DFT results

* Mn2CuAl in P4mm, tetragonal: r²SCAN copper site moment 0.05 Bohr magnetons, aluminum site moment 0.05 Bohr magnetons
* Ra2AmS6 in P4_2/nmc, tetragonal: r2SCAN+rVV10 americium site moment 5.58 Bohr magnetons